{"formula": "cubic Cu2O", "sg": "Pn-3m, No. 224", "case": "neutral Cu monovacancy (VCu), 24-atom cell, Cu-rich", "xc": "DFT-PBE", "formation enthalpy [eV]": 0.43}
{"formula": "Pt2Mo-type VNi2", "sg": "Immm, No. 71", "case": "(001) surface, 11.3 Å film", "xc": "PET-OMat-S (machine-learned potential)", "surface energy σ [J m⁻²]": 2.52}
{"formula": "tetragonal InTe", "sg": "I4/mcm, No. 140", "case": "Cd substituting for In (CdIn) (10-fold site), 1 in 16", "xc": "DFT-PBEsol", "unit-cell parameter a [Å]": 8.259, "unit-cell parameter c [Å]": 7.079, "average distance from the dopant site to its 10 nearest neighbors [Å]": 3.451, "relative change in mean atomic volume [%]": -1.180}
{"formula": "orthorhombic AsP", "sg": "Cmc21, No. 36", "xc": "rSCAN", "remark": "doubtful: it includes the strain energy of another functional's geometry", "ΔHf [eV/atom]": 0.08}
{"formula": "trigonal Se", "sg": "P3221, No. 154", "case": "Sb at a substitutional site (SbSe), 1 in 27", "xc": "PET-OMat-S (machine-learned potential)", "remark": "doubtful: it includes the strain energy of another functional's geometry", "energy of substitution [eV]": -0.26}
{"formula": "corundum-type In2O3", "case": "(10-11) surface, 9.2 Å film", "xc": "DFT-PBE", "ionization energy [eV]": 6.59, "measured": "In2O3 (Ia-3): ionisation energy 8.15 eV"}
{"formula": "orthorhombic MoReS4", "sg": "Pmma, No. 51", "xc": "DFT-r2SCAN", "N(E) within ~0.4 eV of EF [states/eV per atom]": 0.400}
{"formula": "tetragonal CeNi2SiGe", "sg": "I4mm, No. 107", "xc": "DFT-PBE", "unit-cell parameter a [Å]": 4.088, "unit-cell parameter c [Å]": 9.656, "mass per unit volume [g/cm^3]": 7.372, "average nearest-neighbor distance [Å]": 2.490, "minimum nearest-neighbour distance [Å]": 2.313}
{"formula": "trigonal In2AlP2As", "sg": "P3m1, No. 156", "case": "(11-20) surface, 6.2 Å film", "xc": "PBE0@PBE", "CBM depth below vacuum [eV]": 4.14}
{"formula": "WMo", "sg": "Cmmm", "case": "(010) surface, 9.0 Å film", "xc": "DFT-PBEsol", "N(E) within ~0.2 eV of EF [states/eV per atom]": 0.834}
{"formula": "ScIn3C3", "sg": "P-6m2", "case": "(11-20) surface, 5.7 Å film", "xc": "DFT-PBEsol", "CBM depth below vacuum [eV]": 4.24}
{"formula": "rhombohedral GeBi2Te4", "sg": "R-3m, No. 166", "case": "Sb substituting for Te (SbTe) (3-fold site), 1 in 16", "xc": "DFT (LDA)", "remark": "doubtful: it includes the strain energy of another functional's geometry", "energy of substitution [eV]": 0.61}
{"formula": "cubic Laves phase MgZn2", "case": "neutral Zn monovacancy (VZn), 24-atom cell", "xc": "DFT-PBEsol", "average outward displacement of the defect's nearest neighbors [Å]": -0.074, "maximum atomic displacement in the host lattice [Å]": 0.076}
{"formula": "Ca2Au2Pb", "sg": "P4/mbm", "case": "(100) surface, 3.9 Å film", "xc": "DFT (LDA)", "surface energy σ [J m⁻²]": 0.99}
{"formula": "alpha-quartz SiO2", "case": "(0001) surface, 7.3 Å film", "xc": "DFT-PBE", "theoretical bandgap energy [eV]": 3.51, "measured": "bulk SiO2 (quartz, P3121): band gap 9.0 eV (approximate)"}
{"formula": "tetragonal ordered Mg0.8Zn0.2O", "sg": "I4/m, No. 87", "case": "(110) surface, 14.2 Å film", "xc": "DFT-PBE", "theoretical bandgap energy [eV]": 2.45}